Calculated properties

formula  system  functional  remark  theoretical mean energy of the lowest I p level in the gap (above the valence band edge) [eV]  theoretical bottom of the lowest I p level in the gap (above the valence band edge) [eV]  theoretical top of the lowest I p level in the gap (above the valence band edge) [eV]  filling of the lowest I p level in the gap [%]  share on I of the lowest I p level in the gap [%]
O-site-doped In2O3 (Ia-3) with [I]/([I] + [O]) = 2.08% (9.5×10²⁰ cm⁻³)  periodically doped with neutral impurities, r2SCAN cell parameters from before doping, excluding SOC  HSE06 on r2SCAN geometries  not checked against measurements  0.25  0.23  0.26  100  26